Simulation summary

## CuIr₂O₆ (C2/m, monoclinic)
r²SCAN+U+rVV10 results
bulk modulus: 139 GPa

## Zr₄TaNbN₆ (Pm, monoclinic)
r2SCAN results
bulk modulus: 285 GPa